{"compound": "CdSbO₂F", "space_group": "P2₁/m", "method": "rVV10", "cell volume per atom [A^3/atom]": 16}
{"compound": "Ru₂N", "space_group": "P6₃/mmc", "method": "DFT-LDA", "cell volume per atom [A^3/atom]": 11}
{"compound": "InGaBP3", "space_group": "P3m1", "method": "HSE06 hybrid DFT", "theoretical E_g (direct) [eV]": 0.906}
{"compound": "AlIn₃NP₃", "space_group": "Cm", "method": "optPBE-vdW", "remark": "without LO-TO splitting", "top zone-centre optical mode [cm^-1]": 633}
{"compound": "MgSn₂As₂", "space_group": "Cmc2₁", "method": "TASK", "theoretical band gap E_g [eV]": 0.0}
{"compound": "MgTiGa₂", "space_group": "P4/mmm", "system": "uniaxially strained by +1.6% along [001], zero transverse strain", "method": "HSE06 hybrid DFT", "theoretical band gap E_g [eV]": 0.0}
{"compound": "HfZr4VN6", "space_group": "P3m1", "method": "HSE06 hybrid DFT", "remark": "not the ground state; doubtful: it includes the strain energy of another functional's geometry", "ΔH_f [eV per atom]": -1.7}
{"compound": "Hf₂TiN₃", "space_group": "Immm", "method": "r2SCAN+rVV10", "cell volume per atom [A^3/atom]": 11}